Calculated properties

Ca2LuSe3 (P-3m1) by r2SCAN => interband ε2 (3 eV) 0.61, interband ε2 (5 eV) 6.3
Sn$_5$BiSb$_4$ (I4/mmm, tetragonal) by r2SCAN+rVV10 => interband ε2 (3 eV) 4.7, interband ε2 (5 eV) 2.0
Ti2Zn2Al (Cmmm) by r2SCAN => interband ε2 (0.5 eV) 55, interband ε2 (0.75 eV) 41, interband ε2 (1 eV) 35, interband ε2 (1.25 eV) 31, interband ε2 (1.5 eV) 26, interband ε2 (2 eV) 19
HoPtGe (Pnma, orthorhombic) by r2SCAN => interband ε2 (3 eV) 12, interband ε2 (5 eV) 9.8
Y$_6$PtCu$_2$ (Immm, orthorhombic) by r2SCAN => interband ε2 (0.5 eV) 62, interband ε2 (0.75 eV) 42, interband ε2 (1 eV) 31, interband ε2 (1.25 eV) 28, interband ε2 (1.5 eV) 27, interband ε2 (2 eV) 20
MgPt$_9$Sn$_2$ (P4/mmm, tetragonal) by r2SCAN => interband ε2 (0.5 eV) 22, interband ε2 (0.75 eV) 28, interband ε2 (1 eV) 32, interband ε2 (1.25 eV) 34, interband ε2 (1.5 eV) 35, interband ε2 (2 eV) 41
Nb (P6$_3$/mmc, hexagonal) by r2SCAN => interband ε2 (0.5 eV) 65, interband ε2 (0.75 eV) 55, interband ε2 (1 eV) 60, interband ε2 (1.25 eV) 55, interband ε2 (1.5 eV) 51, interband ε2 (2 eV) 40
Hf$_3$MoB$_4$ (Pm, monoclinic) by r2SCAN => interband ε2 (0.5 eV) 36, interband ε2 (0.75 eV) 30, interband ε2 (1 eV) 22, interband ε2 (1.25 eV) 19, interband ε2 (1.5 eV) 19, interband ε2 (2 eV) 18
Ti$_2$Ir$_3$Pt$_3$ (Pmmm, orthorhombic) by r2SCAN => interband ε2 (3 eV) 38, interband ε2 (5 eV) 7.7
YAu$_3$ (Fm$\bar{3}$m, cubic) by r2SCAN => interband ε2 (0.5 eV) 52, interband ε2 (0.75 eV) 69, interband ε2 (1 eV) 44, interband ε2 (1.25 eV) 36, interband ε2 (1.5 eV) 15, interband ε2 (2 eV) 5.0
Pd$_2$BiAs (R$\bar{3}$m, rhombohedral) by r2SCAN => interband ε2 (0.5 eV) 50, interband ε2 (0.75 eV) 36, interband ε2 (1 eV) 25, interband ε2 (1.25 eV) 34, interband ε2 (1.5 eV) 41, interband ε2 (2 eV) 21
Zr$_2$Ir$_4$Zn$_3$ (C2/m, monoclinic) by r2SCAN => interband ε2 (3 eV) 18, interband ε2 (5 eV) 12
CaMg6Al (Amm2) by r2SCAN => interband ε2 (0.5 eV) 178, interband ε2 (0.75 eV) 106, interband ε2 (1 eV) 59, interband ε2 (1.25 eV) 42, interband ε2 (1.5 eV) 24, interband ε2 (2 eV) 11
Rh2FeSn (I4/mmm) by r2SCAN => interband ε2 (0.5 eV) 17, interband ε2 (0.75 eV) 16, interband ε2 (1 eV) 16, interband ε2 (1.25 eV) 17, interband ε2 (1.5 eV) 22, interband ε2 (2 eV) 25
BaAcAg$_4$ (P6/mmm, hexagonal) by r2SCAN => interband ε2 (0.5 eV) 43, interband ε2 (0.75 eV) 35, interband ε2 (1 eV) 32, interband ε2 (1.25 eV) 22, interband ε2 (1.5 eV) 22, interband ε2 (2 eV) 11
MnFe$_3$Co$_4$ (Im$\bar{3}$m, cubic) by r2SCAN => interband ε2 (3 eV) 20, interband ε2 (5 eV) 5.2